Simulation summary

| crystal | case | method | remark | result |
|---|---|---|---|---|
| OH-terminated α-cristobalite SiO2(101) bearing 4.9 single Si–OH groups per square nanometer | C atom (in C3H9HfO3; bonded to 3 H and O; one of 3 alike) of the adsorbed product of the step O-H* + Hf(OMe)4 → O-Hf(OMe)3* + MeOH, adsorbed at a surface density of 0.61 × 10¹⁴ per cm² | PBEsol ΔSCF on r2SCAN+rVV10 geometries | not checked against measurements; the product may have lower forms | C 1s XPS chemical shift from C bound to 3 H and one O in gas-phase hafnium(IV) methoxide 0.02 eV |
| Mo(110)-(2×1) with 0.5 ML of O in threefold hollow sites | C atom (bonded to H, N and 2 C; one of 2 alike) of intact adsorbed SiH3(NiPr2), adsorbed at a surface density of 0.89 × 10¹⁴ per cm² | RPBE ΔSCF on r2SCAN+rVV10 geometries | not checked against measurements; at best metastable, as a reacted form is lower; the hole is probably overscreened in this small cell | core-level C 1s binding-energy shift (relative to C bonded to H, N and 2 C in gaseous SiH3(NiPr2), after adding the adsorbate-free surface's work function) -0.14 eV |
| hydroxylated m-HfO2(-111) slab with 2.3 singly coordinated and 2.3 bridge-bonded OH groups per nm² of surface | C atom (bonded to 3 H and In; one of 2 alike) of intact adsorbed InMe3, adsorbed at a surface density of 0.76 × 10¹⁴ per cm² | r2SCAN ΔSCF on r2SCAN+rVV10 geometries | not checked against measurements | C 1s core-level shift (CLS) referenced to C with 3 H and one In as bonded neighbors in the free TMIn molecule -0.64 eV; initial-state part of the C 1s shift (relative to C bonded to 3 H and In in gaseous InMe3) 0.35 eV; final-state (screening) part of the C 1s shift (relative to C bonded to 3 H and In in gaseous InMe3) -0.99 eV |
| hydroxyl-terminated α-Al2O3(0001) at a bridging OH coverage of 15.3 nm⁻² | C atom (bonded to 3 H and B; one of 3 alike) of intact adsorbed BMe3, adsorbed at a surface density of 0.73 × 10¹⁴ per cm² | HSE06 ΔSCF on r2SCAN+rVV10 geometries | not checked against measurements | core-level C 1s binding-energy shift (relative to C bonded to 3 H and B in gaseous BMe3) -2.01 eV |
| clean Ru(0001) | C atom (bonded to 2 O and C) of intact adsorbed acetic acid, adsorbed at a surface density of 0.99 × 10¹⁴ per cm² | RPBE ΔSCF on r2SCAN+rVV10 geometries | not checked against measurements | ΔBE(C 1s) vs. C bonded to 2 O and C in AcOH(g) after adding Φ of the adsorbate-free surface -2.72 eV |